DFT results

Ca₂PdAl₃ (R3̄m, #166), neutral Al vacancy, supercell size: 24 atoms, reference: pure elements / optB88-vdW / formation energy E_f: 1.42 eV
NbMo2S2Se4 (Cm), sheet, 1 layer / DFT (r2SCAN) (remark: doubtful: it includes the strain energy of another functional's geometry) / ΔEf: -0.88 eV per atom